Computed values

DD-PBE0 on HSE06 geometries run on β-gallium oxide, Fe_Ga–Al_Ga complex, charge 0, spin 5/2, on the Ga site with 6 O at a mean 2.00 Å and the Ga site with 6 O at a mean 2.00 Å, about C1 symmetry, nucleus: Fe with 6 O at 1.96 to 2.14 Å, part of the defect and with the most spin (remark: transition-metal guests' couplings missed their lab check; the orbital term is left out, and may be large) finished: isotropic hyperfine constant a of iron-57 = -21.0 MHz, iron-57 axial hyperfine constant (A∥ − A_iso)/2 = 0.09 MHz
r²SCAN on HSE06 geometries run on zircon-type hafnium silicate, Fe_Hf, charge 0, spin 3, about C1 symmetry, nucleus: Fe with 6 O at 1.99 to 2.14 Å, part of the defect and with the most spin (remark: transition-metal guests' couplings missed their lab check; the ground state is unsure; the orbital term is left out, and may be large) finished: isotropic hyperfine constant a of iron-57 = -15.1 MHz, iron-57 axial hyperfine constant (A∥ − A_iso)/2 = 0.20 MHz
r²SCAN on HSE06 geometries run on cubic Y2O3 in Ia-3, Fe on Y's site, charge +2, spin 3/2, on the Y site with 6 O at a mean 2.28 Å, about S6 symmetry, nucleus: Fe with 6 O at 1.94 Å, part of the defect and with the most spin (remark: transition-metal guests' couplings missed their lab check; the orbital term is left out, and may be large) finished: isotropic hyperfine constant a of iron-57 = -12.2 MHz, iron-57 axial hyperfine constant (A∥ − A_iso)/2 = 0.43 MHz